DFT results

With DFT-LDA, we obtain for Sn<sub>3</sub>Ge<sub>5</sub>Se<sub>7</sub>Te in Pm a directionally averaged hole effective mass (harmonic mean) of 0.274 m₀, a G<sub>VRH</sub> of 20.86 GPa, a VRH-averaged elastic modulus E of 52.67 GPa and a Poisson's ratio from the Hill-averaged bulk and shear moduli of 0.263.

Calculations on a sheet of Bi5SbTe9 (+0.5% biaxial strain in its plane) with r2SCAN+rVV10 yield a directionally averaged hole effective mass (harmonic mean) of 0.902 m₀.

Calculations on PbGeSi4N8 in Pm with r²SCAN yield a directionally averaged hole effective mass (harmonic mean) of 1.500 m₀.

Calculations on cubic BaTiO3 in Pm-3m (at 4.5 GPa) with GGA-PBE (remark: doubtful) yield a directionally averaged hole effective mass (harmonic mean) of 1.153 m₀.